According to r2SCAN, GdS2 (space group P21/c) has a Gd rms displacement from equilibrium along a, ⟨u_a²⟩^(1/2), at 298 K of 0.085 angstrom, an rms displacement of Gd along the b axis at 298 K of 0.081 angstrom, a r.m.s. amplitude of thermal vibration of Gd along the c-axis at T = 298 K of 0.082 angstrom, a S rms displacement from equilibrium along a, ⟨u_a²⟩^(1/2), at 298 K of 0.084 angstrom, an rms displacement of S along the b axis at 298 K of 0.090 angstrom and a r.m.s. amplitude of thermal vibration of S along the c-axis at T = 298 K of 0.086 angstrom.